Computed values

CdSiN2 in I-42d
functional: GGA-PBEsol
remark: without LO-TO splitting
highest-frequency Γ mode without LO–TO splitting: 895 cm^-1

TiCu2P2 in P-3m1
functional: PET-OMAD-S (machine-learned potential)
remark: without LO-TO splitting
highest-frequency Γ mode without LO–TO splitting: 348 cm^-1